DFT results

[SCAN] Br3CK4NO (No. 62): net magnetic moment μ = 0.00 Bohr magnetons per atom